We ran ωB97M-V//ωB97X-D3(BJ) on gaseous GeCl2(hfac) (name: dichloro(hexafluoroacetylacetonato)germanium) (remark: not checked against measurements) and found that its adiabatic electron affinity (the anion is rearranged) is 3.66 eV.

We ran r²SCAN-D4//ωB97X-D3(BJ) on gaseous Ni(CO)3(py) (name: tricarbonyl(pyridine)nickel) (remark: not checked against measurements) and found that its adiabatic electron affinity (the anion is in loosely held pieces) is 0.86 eV and its anion vertical detachment energy (the anion is in loosely held pieces) is 1.78 eV.

We ran CCSD(T)//ωB97X-D3(BJ) on gaseous AlMe(acac) (name: (acetylacetonato)(methyl)aluminium) (remark: not checked against measurements; a ground state's spin is unsure) and found that its adiabatic electron affinity is 0.85 eV and its anion vertical detachment energy is 1.12 eV.

When gaseous La(OAc)3 (name: tris(acetato)lanthanum) is calculated with ωB97M-V//ωB97X-D3(BJ) (remark: not checked against measurements; the ion is at best metastable), the adiabatic electron affinity is -0.20 eV and the anion vertical detachment energy is 0.50 eV.